First-principles data

formula, system, theory, remark, result
hydroxylated (0001) slab of wurtzite ZnO (bridging OH: 5.6 nm⁻²), "surface Zn atom (bonded to 5 O; 1.1 Å below the adsorbate-free surface's top heavy atom; one of 2 alike) beside intact adsorbed MeOH, adsorption density 0.92 nm⁻²", HSE06 ΔSCF on r2SCAN+rVV10 geometries, the slab has an unscreened polarization field; the slab's own field lowers the top's lines by roughly 0.2 eV against the substrate's; a bond of the surface opens, core-level Zn 2p3/2 binding-energy shift (relative to the substrate's own line) 0.28 eV
non-crystalline InGaZnO4 carrying 6.9 OH per nm² of surface, "Zn atom (bonded to 2 C, and to O of the surface) of intact adsorbed ZnMe2, adsorption density 0.86 nm⁻²", r2SCAN ΔSCF on r2SCAN+rVV10 geometries, "not checked against measurements; one small patch, and a learned potential made the glass; the surface is metastable, as it has a lower form", core-level Zn 2p3/2 binding-energy shift (relative to Zn bonded to 2 C in gaseous ZnMe2) -2.18 eV; initial-state part of the Zn 2p3/2 shift (relative to Zn bonded to 2 C in gaseous ZnMe2) -0.92 eV; final-state (screening) part of the Zn 2p3/2 shift (relative to Zn bonded to 2 C in gaseous ZnMe2) -1.26 eV